Simulation summary

α-Al2O3 [R-3c], Si on Al's site next to a vacancy of Al, charge +1, spin 3/2, about C3 symmetry, nucleus: Al with 6 O at 1.82 to 2.00 Å, 1.93 Å from the atom with the most spin, mean of 3 alike
functional: DD-PBE0 on HSE06 geometries
remark: the ground state is unsure; the isotropic part lacks core polarization
²⁷Al isotropic hyperfine coupling constant: -8.45 MHz
b(²⁷Al) = (A_∥ − A_iso)/2: 0.48 MHz

aluminum nitride, O on the N site paired with an interstitial H atom, charge +1, spin 1/2, about Cs symmetry, nucleus: Al with 3 N at 1.87 to 1.89 Å, 1 H at 1.96 Å and 1 O at 1.98 Å, 1.96 Å from the atom with the most spin, mean of 2 alike
functional: PBEsol on HSE06 geometries
remark: this charge is never the stable one; the isotropic part lacks core polarization
²⁷Al isotropic hyperfine coupling constant: -13.1 MHz
b(²⁷Al) = (A_∥ − A_iso)/2: 2.18 MHz